{"formula": "MnCoNi6", "sg": "P4/mmm", "xc": "MEAM (force field)", "elastic constant C44 [GPa]": 109.9, "Poisson's ratio (Hill average)": 0.308, "longitudinal speed of sound in a polycrystal [km/s]": 5.827, "transverse speed of sound in a polycrystal [km/s]": 3.070, "elastic Debye temperature [K]": 457.7}
{"formula": "TaTiS2Se2", "sg": "C2/m", "case": "-1.5% (100) biaxial strain", "xc": "LDA", "density of states within about 0.2 eV of the Fermi level [states/eV per atom]": 0.419}